Crystal	Symmetry	Case	Functional	Cell volume per atom [Å³/atom]
Au1 Cu1 Sn2	P-3m1, no. 164	(10-10) in-plane biaxial strain of +3%	PET-MAD-S 1.6 (machine-learned potential)	21.2